Simulation summary

zirconium nickel silicide (Zr₃NiSi₄) (Pm) | PBEsol | cell volume per atom 16 A^3/atom